First-principles data

Ba6Sr2Pd [Fm-3m]; DFT (PBEsol); v$_L$ (polycrystal): 2.208 km/s; S-wave velocity of the polycrystalline material: 1.221 km/s; Debye temperature from elastic constants: 107.4 K
ordered LaYbSe$_{2.5}$S$_{0.5}$ [No. 8]; DFT (PBEsol); v$_L$ (polycrystal): 4.022 km/s; S-wave velocity of the polycrystalline material: 2.108 km/s; Debye temperature from elastic constants: 238.9 K
TiNbMo2 [Fm-3m]; PET-MAD-S 1.6 (machine-learned potential); v$_L$ (polycrystal): 4.899 km/s; S-wave velocity of the polycrystalline material: 2.165 km/s; Debye temperature from elastic constants: 285.7 K
AlIn$_5$P$_2$As$_3$Sb [No. 6]; PET-OMAD-S (machine-learned potential); v$_L$ (polycrystal): 4.179 km/s; S-wave velocity of the polycrystalline material: 2.230 km/s; Debye temperature from elastic constants: 246.7 K